Co1 Ni1 O2 (space group No. 10), (001) in-plane biaxial strain of +2.4%; DFT (LDA); magnetic moment 0.00 μB/atom
Pb2Sn4S3Se3 (space group P2/m); MACE-MPA-0 (machine-learned potential); formation energy -0.46 eV/atom
As1 Nb1 P1 Ta1 (space group No. 44), (001) in-plane biaxial strain of -2%; MACE-MPA-0 (machine-learned potential); volume 16.2 Å³/atom
MgNi (space group Pm-3m); DFT-PBE; volume 14.2 Å³/atom
Ba2TiSnO6 (space group P4/mmm), -1.5% biaxial strain in the (001) plane; DFT (LDA); energy relative to the unstrained cell 7.156 meV/atom; mean in-plane stress, positive in tension -6.183 GPa
PdInSn (space group Amm2), on the lattice of CuInSn; DFT-PBEsol; mean Fermi velocity 8.110 10⁵ m/s
N2 Nb1 Ta1 (space group No. 8), +1.2% strain applied along the [001] axis; DFT (LDA); volume 11.1 Å³/atom
C6 Si5 Sn1 (space group No. 156), (0001) in-plane biaxial strain of +2.25%; PET-OMat-S (machine-learned potential); volume 11.9 Å³/atom
Bi4AsO4Br (space group C2/m), -1% uniaxial strain along [100]; SevenNet-0 (machine-learned potential); volume 19.5 Å³/atom
Au1 Li3 (space group No. 225); SCAN; density of states within about 0.2 eV of the Fermi level 0.298 states/eV per atom; mean Fermi velocity 7.727 10⁵ m/s
Cd1 O4 Sr1 V1 (space group No. 107); DFT-r2SCAN; magnetic moment 0.14 μB/atom
Ga2AsSb (space group R3m), on the lattice of In2AsSb; DFT-PBE; mean distance to the nearest neighbour 2.710 Å; mean distance from the Ga site to its 4 nearest neighbours 2.779 Å
Cr2 K3 Li1 O8 (space group No. 164); DFT-PBE; volume 15.6 Å³/atom
Mo4 S1 Se5 Te2 (space group No. 156), P3m1-type order, 15% pairs of dissimilar atoms; DFT (LDA) (remark: doubtful: it includes the strain energy of another functional's geometry); energy relative to the P3m1 order with 12% unlike pairs 3.871 meV/atom
Cd4SSe2Te (space group P3m1), -0.75% biaxial strain in the (0001) plane; DFT-r2SCAN; lattice constant a 4.338 Å; lattice constant c 14.37 Å; density 5.441 g/cm³; mean distance to the nearest neighbour 2.636 Å; shortest distance from Se to its first shell of neighbours 2.656 Å; longest distance from Se to its first shell of neighbours 2.663 Å
SnSeTe, sheet; RPBE (remark: doubtful); work function 5.14 eV
Al2SbAs (space group R3m), -2.4% biaxial strain in the (0001) plane, other dimensions held; WC; calculated band gap 0.44 eV
Ge2Sc2Se5 (space group P-3m1); rev-vdW-DF2; volume 23.5 Å³/atom
B20 cobalt monosilicide (space group No. 198); DFT-PBE; volume 11.0 Å³/atom
Hg1 Mg2 O4 Zn1 (space group No. 123), +1.5% biaxial (100) strain at constant perpendicular cell length; DFT-r2SCAN; density of states within about 0.2 eV of the Fermi level 0.085 states/eV per atom; energy relative to the unstrained cell 4.681 meV/atom; mean in-plane stress, positive in tension 4.604 GPa
rock-salt VO (space group Fm-3m); DFT-r2SCAN; magnetic moment 0.00 μB/atom
As1 Au1 Li2 O4 (space group No. 111); SevenNet-l3i5 (machine-learned potential); formation energy -1.29 eV/atom
S4 Sn1 Ta1, ultrathin sheet, in-plane ε_xx = ε_yy = +1.2%; MACE-MPA-0 (machine-learned potential); energy relative to the unstrained cell 2.725 meV/atom; mean in-plane stress, positive in tension 0.908 N/m
AlTaO4 (aluminum orthotantalate) (space group No. 60), (010) in-plane biaxial strain of +1%; PET-MAD-S 1.6 (machine-learned potential); energy relative to the unstrained cell 2.766 meV/atom; mean in-plane stress, positive in tension 4.421 GPa